First-principles data

Crystal & Symmetry & Case & Method & Remark & Result \\
\hline
amorphous Si3N4 with surface densities of 4.3 NH2 and 4.3 NH per nm² & - & reaction N-H* + SiMe2(NMe2)2 → N-SiMe2(NMe2)* + HNMe2 (SiMe2(NMe2)2 = bis(dimethylamino)dimethylsilane), 10 Pa gas pressure, 1.16 nm² cell & transition-state theory on r2SCAN+rVV10 & this method missed its lab check on sticking probabilities; its edge-sharing tetrahedra may be unusually reactive; one patch of a glass that a learned potential made; the slab has a lower form & Ea(from adsorbed state, 250 °C) in the Arrhenius rate law 1.42 eV; log10 of the prefactor of the reaction from the adsorbed state in s⁻¹ at 250 °C 11.3; log10 of the rate constant from the adsorbed state in s⁻¹ at 250 °C -2.4; log10 of the rate constant of the reverse reaction in s⁻¹ at 250 °C -4.0; log10 of the reaction probability at 250 °C -14.4 \\
reaction Ru(C2H5)Cp(CO)2* → Ru(C2H5)(CO)2* + (Cp)* on Ru(0001) & - & - & rev-vdW-DF2 & DFT didn't follow the whole path & ruthenium-carbon distance in the activated complex (bond being broken) 2.19 angstrom; ν_imag of the transition state (magnitude, slab frozen) 50 cm^-1; net Bader charge on the adsorbate in the activated complex -0.88 e; ZPVE correction to the forward barrier height -0.10 eV \\
In-Ga-Zn oxide (amorphous, 4:1:1 metal atomic ratio) & - & In atom (bonded to 6 O at 2.11 to 2.32 Å), defect-free, melt-quenched sample 3 & HSE06 on r2SCAN geometries & such values missed their lab check, which had only other elements; a learned potential made the glass & C_Q(¹¹⁵In) -225 MHz \\
Rh2YSi2 & I4/mmm, no. 139 & - & RPBE & not checked against measurements & G/A (ballistic) across (001) 0.582 ×10¹⁵ S/m²; G/A (ballistic) across (100) 0.431 ×10¹⁵ S/m²; G/A (ballistic) across (110) 0.420 ×10¹⁵ S/m²; G/A (ballistic) across (101) 0.453 ×10¹⁵ S/m²; G/A (ballistic) across (111) 0.442 ×10¹⁵ S/m²; ballistic conductance per area, mean over all planes 0.485 ×10¹⁵ S/m² \\